formula & case & theory & remark & Mo 3d5/2 BE (vs. EF, one-point calibration to experiment) [eV] & Mo 3d5/2 chemical shift referenced to the substrate's own Mo 3d5/2 line [eV] & Mo 3d5/2 XPS shift due to initial-state effects, measured from the substrate's own peak [eV] & ΔBE_final(Mo 3d5/2) vs. substrate peak [eV] \\
\hline
bare (110)-oriented molybdenum surface & surface Mo atom (bonded to 10 Mo, and to Al of the adsorbate; level with the adsorbate-free surface's top heavy atom; one of 2 alike) beside reacted AlMeCl2 (split into CH3Al (on Mo) and 2 × Cl (on Mo)), surface coverage 0.89 nm⁻² & r²SCAN ΔSCF on r²SCAN+rVV10 geometries & its lab check passed, but had no case like this; other products may be lower & 227.55 & -0.34 & -0.30 & -0.04 \\